DFT results

Within r²SCAN+D3(BJ), AgHSe (Aem2, No. 39) is found to have a longest distance from H to its first shell of neighbours of 1.471 Å.